DFT results

CoCd<sub>4</sub>In<sub>7</sub>Sn<sub>4</sub>As<sub>16</sub> in I-4 by r²SCAN+rVV10 => net magnetic moment 0.06 μB per atom
ordered Hg<sub>0.0625</sub>Zn<sub>0.9375</sub>O in Cm by B3LYP => net magnetic moment 0.00 μB per atom
Lu<sub>2</sub>Si<sub>2</sub>O<sub>7</sub> (lutetium disilicate) in C2/m by r²SCAN+rVV10 => net magnetic moment 0.00 μB per atom
MgB<sub>2</sub>C<sub>2</sub> in I4/mcm by DFT-HSE06 => net magnetic moment 0.00 μB per atom
stannite Cu<sub>2</sub>HgSnSe<sub>4</sub> in I-42m by DFT-r2SCAN => net magnetic moment 0.00 μB per atom
Ca16Zr15TiO48 in P-1 by r²SCAN0 => net magnetic moment 0.00 μB per atom
mohite (dicopper tin trisulfide) by r²SCAN+rVV10 => net magnetic moment 0.00 μB per atom
Cu3Au-type La3In in Pm-3m by DFT-PBEsol => net magnetic moment 0.00 μB per atom
Sc<sub>2</sub>Fe<sub>3</sub>Si in P6<sub>3</sub>/mmc by DFT-r2SCAN => net magnetic moment 0.00 μB per atom
PbZrF<sub>6</sub> (lead hexafluorozirconate) in C2/m by DFT-r2SCAN => net magnetic moment 0.00 μB per atom
MgPdTe in Pnma by DFT-r2SCAN => net magnetic moment 0.00 μB per atom
Bi<sub>6</sub>RuO<sub>12</sub> in P-1 by DFT-r2SCAN => net magnetic moment 0.00 μB per atom
Ti<sub>4</sub>RuHg in P4/mmm by DFT-r2SCAN (remark: the magnetic order is undecided) => net magnetic moment 0.00 μB per atom
Ag<sub>16</sub>Hg<sub>8</sub>CrSi<sub>7</sub>O<sub>32</sub> in P1 by DFT-r2SCAN => net magnetic moment 0.00 μB per atom
Hf<sub>5</sub>Sb<sub>9</sub> in P4/n by DFT-r2SCAN => net magnetic moment 0.00 μB per atom
ZnAs2 in I4122 by r²SCAN+rVV10 => net magnetic moment 0.00 μB per atom
GdNi2Sn2 in P4/nmm by DFT-r2SCAN => net magnetic moment 0.00 μB per atom
FeB2 in Pmmn by DFT-r2SCAN => net magnetic moment 0.00 μB per atom
In<sub>31</sub>SiN<sub>32</sub> in Pm-3m by r²SCANh => net magnetic moment 0.00 μB per atom
MgRhSi in Pnma by DFT-r2SCAN => net magnetic moment 0.00 μB per atom
Ti<sub>2</sub>VIn in P4/mmm by DFT-r2SCAN => net magnetic moment 0.00 μB per atom
Li<sub>2</sub>Mn<sub>3</sub>F<sub>8</sub> in P4<sub>3</sub>32 by r²SCAN+U (remark: the magnetic order is undecided) => net magnetic moment 1.15 μB per atom
BaSr2SiO5 in I4/mcm by DFT-r2SCAN => net magnetic moment 0.00 μB per atom
Sr<sub>2</sub>Hf<sub>3</sub>O<sub>8</sub> in C2/m by r²SCAN+rVV10 => net magnetic moment 0.00 μB per atom